Formula	Symmetry	System	Method	Remark	Result
C₂H₁₂Br₄HgN₆	C2/c, #15	-	r2SCAN+rVV10	-	principal component of the electric field gradient at the mercury site -16.7 ×10²¹ V/m²; Hg quadrupolar asymmetry parameter ηQ 0.36; size of the Hg NMR quadrupolar coupling CQ 156 MHz; max. NQR freq. (Hg) 79.6 MHz; principal component of the electric field gradient at the carbon site 3.03 ×10²¹ V/m²
PtCoSc₂	P4/mmm, #123	-	r2SCAN + spin-orbit coupling	-	magnetic anisotropy constant K 0.22 MJ/m³; magnetocrystalline anisotropy energy 0.090 meV per magnetic atom
Ga₂Au₂ZrMg	P6̄m2, #187	-	DFT-r2SCAN	-	principal component of the electric field gradient at the gold site 30.0 ×10²¹ V/m²; Au quadrupolar asymmetry parameter ηQ 0.00; size of the Au NMR quadrupolar coupling CQ 397 MHz; max. NQR freq. (Au) 198 MHz
Ir₄Rh₅	I4/mmm, #139	-	DFT-r2SCAN	-	principal component of the electric field gradient at the iridium site -0.73 ×10²¹ V/m²; Ir quadrupolar asymmetry parameter ηQ 0.42; size of the Ir NMR quadrupolar coupling CQ 14.5 MHz; max. NQR freq. (Ir) 7.45 MHz
PuCuBaSe₃	Cmcm, #63	-	r2SCAN+rVV10	-	number of electrons in occupied 5p states per Ba atom 6.0; barycentre of the filled part of the Ba 5p band referenced to the valence band edge Ev -13.70 eV; number of electrons in occupied 3d states per Cu atom 9.7; barycentre of the filled part of the Cu 3d band referenced to the valence band edge Ev -2.51 eV; number of electrons in occupied 6d states per Pu atom 2.2; number of electrons in occupied 5f states per Pu atom 5.4
In₂IrCo₂Sc₅	P4/mbm, #127	-	DFT-r2SCAN	-	principal component of the electric field gradient at the iridium site -12.5 ×10²¹ V/m²; Ir quadrupolar asymmetry parameter ηQ 0.03
Ga₂AuBa	Cmcm, #63	recoil-free γ-ray resonance absorption by gold-197	DFT-r2SCAN	-	Mössbauer quadrupole splitting of gold 1.64 mm/s; principal component of the electric field gradient at the gold site 13.5 ×10²¹ V/m²; Au quadrupolar asymmetry parameter ηQ 0.97
mixed-valence perovskite AuCsI₃	-	-	r2SCAN+rVV10 shifted to the HSE06 gap	-	α_dir(589 nm) 31 per μm
AuAg₃	Pmmm, #47	-	DFT-r2SCAN	-	principal component of the electric field gradient at the gold site -6.09 ×10²¹ V/m²; Au quadrupolar asymmetry parameter ηQ 0.61; size of the Au NMR quadrupolar coupling CQ 80.5 MHz; max. NQR freq. (Au) 42.7 MHz
ordered SnTe₀.₂S₀.₈	C2/m, #12	n-type carriers	HSE06 + spin-orbit coupling	-	thermopower S with 1e+21 carriers/cm³ at 600 K -60 μV/K
Au₂RhBa₆	Pnnm, #58	recoil-free γ-ray resonance absorption by gold-197	DFT-r2SCAN	-	Mössbauer quadrupole splitting of gold 0.58 mm/s; principal component of the electric field gradient at the gold site 5.49 ×10²¹ V/m²; Au quadrupolar asymmetry parameter ηQ 0.02
CuB₂S₄O₁₆	P1̄, #2	temperature: 300 K	DFT-r2SCAN	-	four-phonon scattering as a percentage of all scattering of heat-carrying phonons 9; coherence contribution to lattice thermal conductivity in percent 14
ZnGeP₂O₈	C2/m, #12	temperature: 300 K	DFT-r2SCAN	-	median mean free path (MFP) of heat-conducting phonons 4.6 nm; median heat-carrier lifetime 1.5 ps
Zn₄B₆O₁₃	I4̄3m, #217	point defect C_O, 2a (0, 0, 0), allowed μi giving the lowest defect ΔHf	r2SCAN with HSE06 band edges	-	ΔEf(q = +3) with the Fermi energy at the VBM -0.86 eV
Mo(110)–LiTaO₃(112̄0) (lithium niobate type) interface	-	-	r2SCAN+rVV10	this method failed a lab check: a work of adhesion's change between two substrates	W_sep 1.99 J/m2; min(W_sep, 2γ_metal) 1.99 J/m2; equilibrium contact angle 114 °
Zr4TiFe5	P4/mmm	-	r2SCAN + spin-orbit coupling	-	m_orb(Ti) for M ∥ c -0.022 μB; Ti orbital moment for magnetization along the a axis -0.028 μB